Computed values

According to HSE06 on r²SCAN geometries, an O atom (bonded to 3 Ga; 3.59 Å from the defect) at interstitial H (charge +1; as a hydroxyl; nearest metals Ga at 2.3 Å, Ga at 2.8 Å, Ga at 2.9 Å, Zn at 2.9 Å and Ga at 3.1 Å) in amorphous gallium-zinc oxide (5:1 Ga:Zn) (remark: such values missed their lab check; a learned potential made the glass) has a ¹⁷O quadrupole coupling constant (C_Q) of 4.99 MHz.
According to HSE06 on r²SCAN geometries, an O atom (bonded to 2 Ga and 2 Zn; 2.76 Å from the defect) at interstitial H (charge -1; as H on metal; nearest metals Ga at 1.5 Å, Zn at 2.4 Å, Ga at 2.5 Å, Ga at 2.9 Å and Ga at 3.3 Å) in amorphous gallium-zinc oxide (2:1 Ga:Zn) (remark: such values missed their lab check; a learned potential made the glass; usually not the lowest form at this charge) has a ¹⁷O quadrupole coupling constant (C_Q) of 2.55 MHz.